First-principles data

We ran PET-OMAD-S+D3(BJ) (machine-learned potential) on trigonal InGa7Se8 (P3m1, No. 156) and found that its volume is 23.4 Å³/atom.